Calculations on the (100) Ir2USi2 surface in P4/nmm (d_slab = 4.1 Å) with HSE06 (remark: not the ground state) yield a density of electronic states g(E) within roughly 0.2 eV on either side of the Fermi level of 0.269 states/eV per atom, a spin polarization P close to the Fermi level of 1.60 % and a maximum atom-resolved spin moment of 1.976 Bohr magnetons.
With PBEsol, we obtain for Sn4AuCo2 in R-3m a formation energy of -0.16 eV per atom.
With BEEF-vdW, we obtain for the point defect V_Cr^× in CrMoWC3 in P3m1 (24-site supercell, all Δμ = 0 relative to the elemental phases) (remark: doubtful: it includes the strain energy of another functional's geometry) an energy of formation of 5.30 eV.
With r2SCAN, we obtain for Sn4AuPd15 in P4/mmm a lattice parameter along the a axis of 4.002 Å and a unit cell dimension c of 19.89 Å.
Calculations on an ultrathin sheet of Sc2SbAsSTe5 with LDA (remark: doubtful) yield a VBM depth below vacuum of 5.11 eV.
With PBEsol, we obtain for the (010) V2Sc2O7 surface in C2/m (d_slab = 4.4 Å) an electron work function of 2.60 eV.
Calculations on the (110) surface of HfPdNi in I4mm (11.6 Å film) with PBEsol yield a surface energy of 1.77 J m-2.
With r2SCAN+SOC, we obtain for the point defect V_Ca^× in In3Ca in P63/mmc (supercell size: 24 atoms, chemical potential limit: Ca-rich) (remark: doubtful: it includes the strain energy of another functional's geometry) an energy of formation of 1.91 eV.